Simulation summary

| Compound | Case | Functional | Remark | Segregation energy at the most favourable site relative to the corresponding bulk RuAl site, negative if bound [eV] |
|---|---|---|---|---|
| manganese incorporated on the ruthenium sublattice at the Σ5 (310) symmetric tilt grain boundary about [001] in CsCl-type RuAl | 1.18 solute atoms per nm² | GGA-PBEsol | not checked against measurements | -0.31 |